Simulation summary

At the r2SCAN on r2SCAN+rVV10 geometries level, a surface Si atom (bonded to 2 Si and Ge, and to O of the adsorbate; 3.4 Å below the adsorbate-free surface's top heavy atom) beside reacted O2 (split into 2 × O (on Si)) on Si$_{0.5}$Ge$_{0.5}$(100)-(2×1):Cl with one Cl per dimer atom (at a coverage of 0.82/nm²) (remark: one random arrangement of the alloy; other products may be lower) shows a Bader effective charge of silicon in the ground state of 0.94 e and a final-state partial charge on Si from Bader analysis, including the charge of the core hole of -0.04 e.